First-principles data

rutile TiO2 with 1 Bi for Ti and 1 Ta for Ti in 16 formula units, lowest arrangement found, stress-free, space group P1, the ideal rutile cell's axes a ≤ b by DFT-PBEsol (remark: not checked against measurements; the rutile cell can't hold a distortion that may lower it; functionals disagree on how polar it is; undoped rutile TiO2 comes out much too soft; includes local shifts around the defects) → mean Ti polar displacement along the a axis 0.021 angstrom, avg. Ti polar shift ∥ b 0.022 angstrom, mean Ti polar displacement along the c axis 0.027 angstrom
perovskite CaTiO3 with 1 Bi for Ca and 1 K for Ca in 8 formula units, lowest arrangement found, stress-free, space group Pmm2, pseudocubic axes a ≤ b ≤ c by r2SCAN+rVV10 (remark: not checked against measurements; the perovskite cell's tilts and polarity may come from its cation order; functionals give different space groups; includes local shifts around the defects) → mean Ti polar displacement along the a axis 0.000 angstrom, avg. Ti polar shift ∥ b 0.000 angstrom, mean Ti polar displacement along the c axis 0.187 angstrom
TiO2 in the rutile structure with Ti partially replaced by Y and W (2 and 1, respectively, in 16 formula units), lowest-energy configuration in the search, zero-stress geometry, symmetry P1, a ≤ b along the parent rutile axes by DFT-PBEsol (remark: not checked against measurements; the rutile cell can't hold a distortion that may lower it; undoped rutile TiO2 comes out much too soft; includes local shifts around the defects) → mean Ti polar displacement along the a axis 0.011 angstrom, avg. Ti polar shift ∥ b 0.010 angstrom, mean Ti polar displacement along the c axis 0.096 angstrom
BaTiO3/CaTiO3 superlattice (perovskite structure, (111) orientation), alternating 2 and 2 cation layers, stress-free, SG R3 (No. 146), pseudocubic a ≤ b ≤ c by DFT-PBEsol (remark: not checked against measurements) → mean Ti polar displacement along the a axis 0.096 angstrom, avg. Ti polar shift ∥ b 0.096 angstrom, mean Ti polar displacement along the c axis 0.096 angstrom
BaTiO3 perovskite (1 Al replacing Ti, 1 H interstitial, 8-f.u. cell), most stable configuration found, fully relaxed, P1 symmetry, pseudocubic a ≤ b ≤ c by r2SCAN+rVV10 (remark: not checked against measurements; includes local shifts around the defects) → mean Ti polar displacement along the a axis 0.004 angstrom, avg. Ti polar shift ∥ b 0.106 angstrom, mean Ti polar displacement along the c axis 0.139 angstrom
perovskite CaTiO3 with 1 Zn for Ti and 2 La for Ca in 8 formula units, lowest arrangement found, stress-free, space group P1, pseudocubic axes a ≤ b ≤ c by DFT (LDA) (remark: not checked against measurements; the perovskite cell's tilts and polarity may come from its cation order; includes local shifts around the defects) → mean Ti polar displacement along the a axis 0.000 angstrom, avg. Ti polar shift ∥ b 0.002 angstrom, mean Ti polar displacement along the c axis 0.029 angstrom
anatase-type TiO2 containing 1 oxygen vacancy and 2 Ti-site Ga for every 24 formula units, zero-stress geometry in Pm, lowest-energy atomic arrangement found, directions of the perfect anatase cell, taking a ≤ b by DFT (LDA) (remark: not checked against measurements; an anion lies between two sites, so this means little; includes local shifts around the defects) → mean Ti polar displacement along the a axis 0.000 angstrom, avg. Ti polar shift ∥ b 0.025 angstrom, mean Ti polar displacement along the c axis 0.017 angstrom, ionic polarization calculated from formal charges 5.6 μC/cm²
perovskite BaTiO3 with 1 La for Ba and 1 Al for Ti in 8 formula units, one quasi-random cell, stress-free, space group R3m, pseudocubic axes a ≤ b ≤ c by DFT-PBEsol (remark: not checked against measurements; includes local shifts around the defects) → mean Ti polar displacement along the a axis 0.060 angstrom, avg. Ti polar shift ∥ b 0.060 angstrom, mean Ti polar displacement along the c axis 0.060 angstrom
TiO2 in the rutile structure with Ti partially replaced by Y and P (1 and 1, respectively, in 16 formula units), lowest-energy configuration in the search, zero-stress geometry, symmetry P1, a ≤ b along the parent rutile axes by r2SCAN+rVV10 (remark: not checked against measurements; the rutile cell can't hold a distortion that may lower it; undoped rutile TiO2 comes out much too soft; includes local shifts around the defects) → mean Ti polar displacement along the a axis 0.007 angstrom, avg. Ti polar shift ∥ b 0.027 angstrom, mean Ti polar displacement along the c axis 0.045 angstrom
perovskite-phase PbTiO3, epitaxial (111) film, misfit strain -2%, P1 symmetry, a ≤ b ≤ c in pseudocubic notation by DFT-PBEsol (remark: not checked against measurements; functionals give different space groups) → mean Ti polar displacement along the a axis 0.037 angstrom, avg. Ti polar shift ∥ b 0.154 angstrom, mean Ti polar displacement along the c axis 0.185 angstrom